Crystal, Space group, Case, Theory, Remark, Result
hexagonal lanthanum oxide, "P-3m1, no. 164", "Zn dopant on a La site (Zn_La), charge 0, spin 1/2, about Cs symmetry, nucleus: La with 7 O at 2.32 to 2.84 Å, 5.28 Å from the atom with the most spin, mean of 2 alike", PBEsol on HSE06 geometries, "a lower, rearranged state exists", spin density integrated over the atom's Voronoi cell 0.001 electrons
alpha-quartz SiO2, P3221, "Hf on Si's site next to Mg on Si's site, charge -1, spin 1/2, about C1 symmetry, nucleus: Si with 4 O at 1.58 to 1.64 Å, 3.32 Å from the atom with the most spin", r²SCAN on HSE06 geometries, "HSE06, which gave the structure, may spread the hole too far", spin density integrated over the atom's Voronoi cell 0.002 electrons
monoclinic ZrO2, P21/c, "Nb on Zr's site next to a vacancy of O, charge -2, spin 1/2, on the O site with 4 Zr at a mean 2.21 Å, about C1 symmetry, nucleus: Zr with 6 O at 2.08 to 2.26 Å, 3.2 Å from the atom with the most spin", HSE, -, spin density integrated over the atom's Voronoi cell -0.014 electrons; PAW-sphere s spin population of the atom -0.005 electrons; PAW-sphere p spin population of the atom -0.001 electrons; d-orbital spin population in the atom's PAW sphere -0.009 electrons
ordered Hf0.5Zr0.5O2, "Pc, no. 7", "Al dopant on a Hf site neighboring a W dopant on a Hf site (Al_Hf–W_Hf), polar orthorhombic phase, Hf and Zr in alternate (001) planes, charge 0, spin 1/2, about C1 symmetry, nucleus: Zr with 7 O at 2.01 to 2.35 Å, 3.46 Å from the atom with the most spin", PBEsol on HSE06 geometries, -, spin density integrated over the atom's Voronoi cell 0.007 electrons
baddeleyite-type hafnium oxide, -, "C dopant on an O site neighboring a Sc dopant on a Hf site (C_O–Sc_Hf), charge +1, spin 1, on the O site with 3 Hf at a mean 2.08 Å, about C1 symmetry, nucleus: Hf with 6 O at 2.04 to 2.27 Å and 1 C at 2.46 Å, 2.46 Å from the atom with the most spin", PBEsol on HSE06 geometries, the ground state is unsure, spin density integrated over the atom's Voronoi cell 0.098 electrons
4H-silicon carbide, -, "As dopant on a Si site neighboring a Si antisite on the C site (As_Si–Si_C), 4H polytype, charge 0, spin 1/2, on the hexagonal site of C and the quasi-cubic site of Si, about Cs symmetry, nucleus: Si with 3 Si at 2.16 to 2.18 Å and 1 As at 2.21 Å, part of the defect, 2.21 Å from the atom with the most spin", DD-PBE0 on HSE06 geometries, this charge is never the stable one, spin density integrated over the atom's Voronoi cell 0.001 electrons
silicon, -, "substitutional Pt neighboring substitutional Te (Pt_Si–Te_Si), charge +1, spin 1/2, about Cs symmetry, nucleus: Si with 1 Pt at 2.32 Å and 3 Si at 2.33 to 2.41 Å, 2.32 Å from the atom with the most spin, mean of 2 alike", DD-PBE0 on HSE06 geometries, -, spin density integrated over the atom's Voronoi cell 0.062 electrons
cubic Y2O3, Ia-3, "Ge on Y's site next to Si on Y's site, charge +1, spin 1/2, on the Y site with 6 O at a mean 2.28 Å and the Y site with 6 O at a mean 2.28 Å, about C1 symmetry, nucleus: Y with 6 O at 2.25 to 2.37 Å, 3.79 Å from the atom with the most spin", r²SCAN on HSE06 geometries, this charge is never the stable one, spin density integrated over the atom's Voronoi cell 0.007 electrons
magnesium oxide, -, "Hg dopant on a Mg site (Hg_Mg), charge +2, spin 1, about Oh symmetry, nucleus: Hg with 6 O at 2.15 to 2.16 Å, part of the defect and with the most spin", PBEsol on HSE06 geometries, -, spin density integrated over the atom's Voronoi cell 0.392 electrons
gallium phosphide, -, "O dopant on a P site neighboring a Si dopant on a Ga site (O_P–Si_Ga), charge -1, spin 1/2, about C1 symmetry, nucleus: Ga with 4 P at 2.37 to 2.39 Å, 4.25 Å from the atom with the most spin", HSE, this charge is never the stable one, spin density integrated over the atom's Voronoi cell 0.031 electrons; PAW-sphere s spin population of the atom 0.012 electrons; PAW-sphere p spin population of the atom 0.010 electrons; d-orbital spin population in the atom's PAW sphere 0.003 electrons
diamond (carbon), -, "substitutional Os (Os_C), charge +1, spin 1/2, about D2d symmetry, nucleus: C with 4 C at 1.53 to 1.54 Å, 5.05 Å from the atom with the most spin, mean of 4 alike", r²SCAN on HSE06 geometries, another electronic state than HSE06's, spin density integrated over the atom's Voronoi cell 0.000 electrons
aluminum nitride, -, "Hf dopant on an Al site neighboring a H interstitial (Hf_Al–H_i), charge -1, spin 1/2, about C1 symmetry, nucleus: Hf with 1 H at 1.86 Å and 4 N at 2.03 to 2.15 Å, part of the defect and with the most spin", DD-PBE0 on HSE06 geometries, -, spin density integrated over the atom's Voronoi cell 0.312 electrons
germanium, -, "substitutional Mg (Mg_Ge), at the measured lattice, charge -1, spin 1/2, about Cs symmetry, nucleus: Ge with 4 Ge at 2.45 Å, 3.88 Å from the atom with the most spin, mean of 2 alike", r²SCAN on HSE06 geometries, not fully relaxed; probably depends on the cell's size; sensitive to the k-mesh, spin density integrated over the atom's Voronoi cell 0.029 electrons
rutile SnO2, P42/mnm, "C on O's site, charge +3, spin 1/2, about C1 symmetry, nucleus: Sn with 6 O at 1.98 to 2.29 Å, 3.16 Å from the atom with the most spin", PBEsol on HSE06 geometries, "this charge is never the stable one; a lower, rearranged state exists", spin density integrated over the atom's Voronoi cell 0.004 electrons
β-gallium oxide, "C2/m, no. 12", "Ca dopant on a Ga site neighboring a Fe dopant on a Ga site (Ca_Ga–Fe_Ga), charge -1, spin 5/2, on the Ga site with 6 O at a mean 2.00 Å and the Ga site with 6 O at a mean 2.00 Å, about C1 symmetry, nucleus: Fe with 6 O at 1.88 to 2.13 Å, part of the defect and with the most spin", DD-PBE0 on HSE06 geometries, -, spin density integrated over the atom's Voronoi cell 4.299 electrons
α-alumina, -, "Y dopant on an Al site neighboring an Y dopant on an Al site (Y_Al–Y_Al), charge -1, spin 1/2, about C1 symmetry, nucleus: Y with 7 O at 2.08 to 3.05 Å, part of the defect and with the most spin", HSE, -, spin density integrated over the atom's Voronoi cell 0.294 electrons; PAW-sphere s spin population of the atom 0.021 electrons; PAW-sphere p spin population of the atom 0.060 electrons; d-orbital spin population in the atom's PAW sphere 0.250 electrons; f-orbital spin population in the atom's PAW sphere 0.006 electrons
wurtzite GaN, P63mc, "F on N's site next to Mn on Ga's site, charge -1, spin 5/2, about C1 symmetry, nucleus: F with 2 Ga at 1.88 to 2.13 Å and 1 Mn at 2.09 Å, part of the defect, 2.09 Å from the atom with the most spin", PBEsol on HSE06 geometries, -, spin density integrated over the atom's Voronoi cell 0.073 electrons
hafnium silicate, "I41/amd, no. 141", "La dopant on a Hf site neighboring a Si antisite on the Hf site (La_Hf–Si_Hf), charge -2, spin 1/2, about C1 symmetry, nucleus: Hf with 8 O at 2.00 to 2.36 Å, 3.94 Å from the atom with the most spin", PBEsol on HSE06 geometries, -, spin density integrated over the atom's Voronoi cell 0.003 electrons